| Crystal | System | Method | Remark | Harmonic frequency [cm-1] | Morse estimate of the anharmonic vibrational wave number [cm-1] | Harmonic frequency of the deuterated isotopologue (D replacing H) [cm-1] |
|---|---|---|---|---|---|---|
| amorphous Al₂O₃ with a surface OH density of 7.2 nm⁻² | band of the O-H stretch of OH bonded to two Al (the lower in wavenumber of 2 such; one mode per cell), supercell cross-section 1.1 nm² | r2SCAN+rVV10 | such values missed their lab check in r2SCAN+rVV10; one small patch, and a learned potential made the glass | 3735 | 3547 | 2717 |